Task: estimate the HSE06 result for the (110) surface of ZnTiO3 [P-1] (11.7 Å film).
Answer: valence band maximum below the vacuum level 7.10 eV

Q: What does PBEsol give for Zr₂N₂O(101) [I4/mmm] (11.3 Å thin film)?
A: The valence band maximum below the vacuum level is 4.96 eV.

Q: What does TM give for LiAuP₂(010) [C2/m] (4.8 Å thin film)?
A: The valence band maximum below the vacuum level is 4.60 eV.

Task: estimate the r²SCAN result for the (100) surface of InAlS2 [I4/mcm] (11.7 Å film).
Answer: valence band maximum below the vacuum level 5.24 eV

Q: What does vdW-DF2 give for B₄PAsSb₂(112̄0) [R3m] (3.5 Å thin film)?
A: The valence band maximum below the vacuum level is 5.63 eV.

Task: estimate the HSE06 result for the (110) surface of Ca3SnSe4 [P4/mmm] (11.8 Å film).
Answer: valence band maximum below the vacuum level 4.45 eV

Task: estimate the TM result for Ag₂GeSTe₂(010) [Cmc2₁] (3.6 Å thin film).
Answer: valence band maximum below the vacuum level 5.24 eV

Task: estimate the HSE06@PBE result for LiC₂HO₂(010) [P1̄] (9.4 Å thin film).
Answer: valence band maximum below the vacuum level 7.25 eV

Task: estimate the r²SCAN result for InGaTe₃(010) [Cc] (19.2 Å thin film).
Answer: valence band maximum below the vacuum level 5.48 eV

Q: What does optB86b-vdW give for Na₃LaCl₆(112̄0) [R3̄] (10.5 Å thin film)?
A: The valence band maximum below the vacuum level is 6.90 eV.

Task: estimate the r²SCAN result for CuPt-ordered GaP₀.₅As₀.₅(112̄0) [R3m] (5.9 Å thin film).
Answer: valence band maximum below the vacuum level 5.44 eV

Q: What does HISS+SOC give for PbSe₂(100) [I4/mcm] (9.6 Å thin film)?
A: The valence band maximum below the vacuum level is 5.11 eV.

Task: estimate the optB88-vdW result for Ga₄AlN₂P₃(112̄0) [R3m] (5.4 Å thin film).
Answer: valence band maximum below the vacuum level 5.51 eV

Task: estimate the HSE06 result for a (101) film of CaCl2 (about 14 Å thick).
Answer: valence band maximum below the vacuum level 8.19 eV

Task: estimate the r²SCAN+D3(BJ) result for a two-dimensional (2D) nanosheet of ordered Hf₀.₅Zr₀.₅SSe [P2₁/m] (1 layer thick).
Answer: valence band maximum below the vacuum level 6.23 eV

Task: estimate the HSE03 result for NaAsS₂(001) [C2/c] (13.7 Å thin film).
Answer: valence band maximum below the vacuum level 5.39 eV

Task: estimate the PBEsol result for RbCl₂F(010) [Cm] (9.2 Å thin film).
Answer: valence band maximum below the vacuum level 6.27 eV

Q: What does HSE06 give for ZnBi₂F₈(010) [C2/m] (3.7 Å thin film)?
A: The valence band maximum below the vacuum level is 8.54 eV.

Q: What does HSE12 give for SrGaSiH(112̄0) [P3m1] (4.2 Å thin film)?
A: The valence band maximum below the vacuum level is 4.14 eV.

Task: estimate the r²SCAN result for AgGaS₂(010) [Pna2₁] (4.0 Å thin film).
Answer: valence band maximum below the vacuum level 6.39 eV

Task: estimate the optB88-vdW result for GaAl₂As₃(100) [Pmn2₁] (12.1 Å thin film).
Answer: valence band maximum below the vacuum level 5.39 eV

Q: What does TASK give for a two-dimensional (2D) nanosheet of BaBi₂O₄ [R3̄m] (1 layer thick)?
A: The valence band maximum below the vacuum level is 4.49 eV.

Q: What does r²SCAN give for α-CsReO₄(001) (7.3 Å thin film)?
A: The valence band maximum below the vacuum level is 7.58 eV.

Task: estimate the r²SCAN result for a (112̄0)-oriented surface of Gadox (Gd₂O₂S) (5.7 Å thin film).
Answer: valence band maximum below the vacuum level 4.18 eV